DFT results

ordered PtGe0.5Si0.5 in Pmc2_1, #26, +1.5% biaxial strain in the (001) plane, other dimensions held
functional: PBE
density of states within about 0.2 eV of the Fermi level: 0.264 states/eV per atom
energy relative to the unstrained cell: 7.045 meV/atom
mean in-plane stress, positive in tension: 4.679 GPa

TaWS4, two-dimensional (2D) nanosheet, -1.5% uniaxial strain in its plane, at right angles to a shortest lattice vector
functional: PBEsol
density of states within about 0.2 eV of the Fermi level: 0.419 states/eV per atom
energy relative to the unstrained cell: 2.888 meV/atom
uniaxial stress, positive in tension: -1.929 N/m

MoC in F-43m
functional: PBEsol
density of states within about 0.2 eV of the Fermi level: 0.592 states/eV per atom

InVAs2I2 in Cm, #8
functional: SCAN
remark: doubtful
density of states within about 0.2 eV of the Fermi level: 0.180 states/eV per atom
spin polarisation near the Fermi level: -36.13 %

YBaCuFeO5 in P4mm, +3% uniaxial strain along [001]
functional: LDA
remark: doubtful
density of states within about 0.2 eV of the Fermi level: 0.369 states/eV per atom

Mn2Co2N in P4/mmm, #123
functional: AM05
density of states within about 0.2 eV of the Fermi level: 1.277 states/eV per atom
spin polarisation near the Fermi level: 2.67 %
largest spin moment on one atom: 1.885 μB

Na3Pb2 in C2/m, #12, +1.5% shear strain between [001] and [010]
functional: LDA
remark: doubtful
density of states within about 0.2 eV of the Fermi level: 0.303 states/eV per atom

TiPtSe4 in P2/m, #10
functional: vdW-DF-cx
remark: doubtful
density of states within about 0.2 eV of the Fermi level: 0.220 states/eV per atom